* B1 tantalum carbide, +2.25% equibiaxial strain in (110): DFT-LDA density of states within about 0.2 eV of the Fermi level 0.323 states/eV per atom, mean Fermi velocity 9.176 10⁵ m/s
* Al (aluminum), -1% equibiaxial strain in (001): DFT (PBE) density of states within about 0.2 eV of the Fermi level 0.380 states/eV per atom, mean Fermi velocity 15.05 10⁵ m/s, mean in-plane stress, positive in tension -1.933 GPa
* tetragonal KNa3Ga6 (I4mm, tetragonal): DFT-LDA (remark: doubtful: the k-mesh, or the interpolation on it, may be too coarse) density of states within about 0.2 eV of the Fermi level 0.075 states/eV per atom
* ZnTiIr2 (Fm-3m): DFT (PBE) (remark: doubtful) density of states within about 0.2 eV of the Fermi level 0.106 states/eV per atom
* TaRu3 (Pm-3m): DFT (PBE) density of states within about 0.2 eV of the Fermi level 1.155 states/eV per atom, mean Fermi velocity 4.570 10⁵ m/s
* orthorhombic GaAlNAs (Pmm2, orthorhombic), +1.5% [100] uniaxial strain, lateral dimensions fixed: DFT (r2SCAN) (remark: doubtful) density of states within about 0.2 eV of the Fermi level 0.071 states/eV per atom
* LiCu (R-3m), on the lattice of LiZn: PBE+D3 density of states within about 0.2 eV of the Fermi level 0.354 states/eV per atom
* hexagonal MgCuO2 (P-6m2, hexagonal), +2% (0001) biaxial strain, out-of-plane dimension fixed: DFT (r2SCAN) density of states within about 0.2 eV of the Fermi level 0.439 states/eV per atom, mean Fermi velocity 2.806 10⁵ m/s, mean in-plane stress, positive in tension 5.500 GPa
* tetragonal BiGaN2 (P4/mmm, tetragonal): WC density of states within about 0.2 eV of the Fermi level 0.269 states/eV per atom, mean Fermi velocity 7.627 10⁵ m/s
* orthorhombic InSbPAs (Pmm2, orthorhombic): DFT (PBEsol) (remark: doubtful) density of states within about 0.2 eV of the Fermi level 0.262 states/eV per atom, mean Fermi velocity 5.895 10⁵ m/s
* cubic SrVO3 (Pm-3m, cubic), -1.5% equibiaxial strain in (110): SCAN density of states within about 0.2 eV of the Fermi level 0.286 states/eV per atom
* rhombohedral Pb2Si3C2Ge3 (R3m, rhombohedral): DFT (PBE) density of states within about 0.2 eV of the Fermi level 0.201 states/eV per atom
* YNbCS (R3m), at 1.5 GPa: r2SCAN+rVV10 density of states within about 0.2 eV of the Fermi level 0.245 states/eV per atom, mean Fermi velocity 3.260 10⁵ m/s
* orthorhombic Ti4CN3 (Pmmm, orthorhombic), +4.5% equibiaxial strain in (001): PW91 density of states within about 0.2 eV of the Fermi level 0.394 states/eV per atom
* β-ditantalum nitride: DFT (PBE) density of states within about 0.2 eV of the Fermi level 0.347 states/eV per atom
* IrPtO4 (P-3m1), -1.6% biaxial strain in the (0001) plane: r2SCAN+rVV10 density of states within about 0.2 eV of the Fermi level 0.421 states/eV per atom, energy relative to the unstrained cell 8.906 meV/atom, mean in-plane stress, positive in tension -7.883 GPa
* trigonal WNbS3Se (P3m1, trigonal): DFT (r2SCAN) density of states within about 0.2 eV of the Fermi level 0.438 states/eV per atom
* NbTe2 (niobium ditelluride), sheet: DFT (r2SCAN) density of states within about 0.2 eV of the Fermi level 0.971 states/eV per atom
* trigonal Mn2Sb2Te5 (P-3m1, trigonal): DFT-LDA density of states within about 0.2 eV of the Fermi level 0.209 states/eV per atom, spin polarisation near the Fermi level 10.44 %, largest spin moment on one atom 4.577 μB
* trigonal SnReSe4 (P-3m1, trigonal), at p = 1 GPa: rev-vdW-DF2 density of states within about 0.2 eV of the Fermi level 0.461 states/eV per atom, spin polarisation near the Fermi level 51.70 %, largest spin moment on one atom 0.866 μB
* Co2NiAl4 (Cm): WC density of states within about 0.2 eV of the Fermi level 0.516 states/eV per atom, spin polarisation near the Fermi level -23.74 %, largest spin moment on one atom 0.458 μB
* trigonal CdPbAsCl (P3m1, trigonal), at p = 4.5 GPa: DFT (r2SCAN) density of states within about 0.2 eV of the Fermi level 0.172 states/eV per atom
* tetragonal NbZrO4 (P-4m2, tetragonal), -1.5% equibiaxial strain in (110): LAK density of states within about 0.2 eV of the Fermi level 0.655 states/eV per atom
* cubic GaTiO3 (Pm-3m, cubic): DFT (PBEsol) density of states within about 0.2 eV of the Fermi level 0.300 states/eV per atom
* rhombohedral Pt2Cd3Sn (R3m, rhombohedral): DFT (PBE) density of states within about 0.2 eV of the Fermi level 0.460 states/eV per atom
* orthorhombic Fe3Pt2Ni3 (Pmmm, orthorhombic), +3% shear deformation between [100] and [010]: DFT (PBE) density of states within about 0.2 eV of the Fermi level 0.704 states/eV per atom, spin polarisation near the Fermi level -49.61 %, largest spin moment on one atom 2.936 μB, energy relative to the unstrained cell 4.509 meV/atom, shear stress 3.788 GPa
* rhombohedral HgMnSSe (R3m, rhombohedral), at the lattice parameters of CdMnSSe: AM05 density of states within about 0.2 eV of the Fermi level 0.583 states/eV per atom, mean Fermi velocity 4.022 10⁵ m/s, spin polarisation near the Fermi level -0.60 %, largest spin moment on one atom 3.883 μB
* Ni3Sb (Pmmn), +1% uniaxial strain along [001]: DFT (PBE) density of states within about 0.2 eV of the Fermi level 0.772 states/eV per atom, energy relative to the unstrained cell 0.509 meV/atom, uniaxial stress, positive in tension 1.329 GPa
* rhombohedral Al3Ni2 (R-3m, rhombohedral), uniaxial strain ε = +2% along [0001]: DFT (PBE) density of states within about 0.2 eV of the Fermi level 0.653 states/eV per atom, energy relative to the unstrained cell 2.553 meV/atom, uniaxial stress, positive in tension 2.434 GPa
* B2 ScRu, +1% equibiaxial strain in (111): DFT (PBEsol) density of states within about 0.2 eV of the Fermi level 0.915 states/eV per atom, mean Fermi velocity 5.210 10⁵ m/s, energy relative to the unstrained cell 2.015 meV/atom, mean in-plane stress, positive in tension 2.132 GPa
* WMo (R-3m), at 6 GPa: DFT (PBEsol) density of states within about 0.2 eV of the Fermi level 0.749 states/eV per atom, mean Fermi velocity 6.929 10⁵ m/s
* trigonal SiC (silicon carbide) (P3m1, trigonal): optB88-vdW density of states within about 0.2 eV of the Fermi level 0.252 states/eV per atom